Simulation summary

LAK with a full core hole on r²SCAN geometries run on amorphous In-Zn oxide (In:Zn = 1:1), O atom (neighbours Zn at 1.95 Å (which has 4 O), In at 2.07 Å (5 O), In at 2.14 Å (6 O), In at 2.25 Å (5 O); 2.55 Å from the defect) at an O vacancy (charge 0; the missing O was bonded to 3 In and 1 Zn; nearest metals Zn at 1.6 Å, In at 2.0 Å, In at 2.0 Å, In at 2.9 Å and In at 3.1 Å), 1 eV broadening, energy scale calibrated to ZnO's measured peak (remark: such values missed their lab check; a learned potential made the glass) finished: onset of the O K-edge absorption (where the cross-section reaches 0.25 Mb) = 531.68 eV, centroid of the O K-edge absorption (over 528 to 548 eV) = 538.74 eV, peak energy of the O K-edge absorption (1st of 5 peaks) = 534.9 eV, peak energy of the O K-edge absorption (2nd of 5 peaks) = 537.1 eV, peak energy of the O K-edge absorption (3rd of 5 peaks) = 540.2 eV, peak energy of the O K-edge absorption (4th of 5 peaks) = 542.7 eV